Computed values

* amorphous InGaZnO4 cooled from the melt at 270 K/ps, O atom (neighbours Ga at 1.82 Å (which has 4 O), In at 2.14 Å (5 O), In at 2.20 Å (6 O)), defect-free, quenched sample 4: r2SCAN (remark: not checked against measurements; a learned potential made the glass) initial-state O 1s binding-energy shift (relative to its element's mean in the defect-free film) -0.52 eV